We ran r2SCAN on Cu2CdGeSe2S2 [C2] and found that its density is 5.19 g/cm³, its energy above competing phases is 12 meV/atom and its cohesive energy is 3.43 eV/atom.
When BS [R3m, no. 160] is calculated with HSE06+D3, the calculated least direct gap is 4.16 eV, the density is 2.71 g/cm³ and the energy above competing phases is 7 meV/atom.
When W2AlB2 [Cmmm, no. 65] is calculated with r2SCAN, the bulk modulus is 274 GPa.
When K2Mn3(HPO3)4 [R-3m] is calculated with r2SCAN+U, the shear modulus is 29 GPa and the Young's modulus is 77 GPa.
When Mn4FeGe [Cmmm, no. 65] is calculated with r2SCAN, the density is 7.22 g/cm³, the energy above competing phases is 26 meV/atom, the cohesive energy is 3.66 eV/atom and the states at Fermi level is 0.57 per eV per atom.
When the (210) facet of Pd2InAs [P2_1/c, no. 14] is calculated with r2SCAN, the work function is 4.49 eV.
When Fe5CoGa2 [Pbam] is calculated with r2SCAN, the bulk modulus is 163 GPa.
We ran r2SCAN on CdS [P6_3mc, no. 186] and found that its density is 4.73 g/cm³, its energy above competing phases is -416 meV/atom and its cohesive energy is 2.81 eV/atom. In the lab, CdS (phase not stated) shows a density of 4.82 g/cm³ (single crystal, hexagonal, class 6mm) and a cohesive energy of 2.86 eV per atom (four-coordinate structure).
When the (010) facet of Mg2InPN4 [Pmn2_1, no. 31] is calculated with r2SCAN, the surface energy is 1.48 J/m².
We ran r2SCAN+U+rVV10 on Ti3GeO8 [Cmmm, no. 65] and found that its density is 4.71 g/cm³ and its energy above competing phases is 23 meV/atom.
When Mn3PdS6 [R-3] is calculated with r2SCAN, the bulk modulus is 58 GPa.
We ran r2SCAN on CaFe3O5 [Cmcm, no. 63] and found that its density is 5.06 g/cm³, its energy above competing phases is 21 meV/atom and its cohesive energy is 5.35 eV/atom.
We ran HSE06 on Mg2(BO3)F [Pnma] and found that its calculated least direct gap is 6.57 eV.
We ran r2SCAN on Ba8Ca3Nb5O24 [I4/mmm, no. 139] and found that its ratio of the second-greatest to the greatest of the three principal plasma energies is 1, its share of sunlight that a flat surface absorbs is 87 %, its transmittance of daylight through a film 10 nm thick is 96 %, its plasmonic quality −ε1/ε2 at 633 nm is 0.00, its reflectance at 633 nm is 13 % and its contrast of the reflectance between polarisations at 633 nm is 1 points.
When ZnBe2Te3 [Imm2, no. 44] is calculated with HSE06, the calculated least direct gap is 2.91 eV.
We ran r2SCAN on the (112) facet of chalcopyrite-type CuPN2 (remark: may be polar) and found that its surface energy is 1.63 J/m².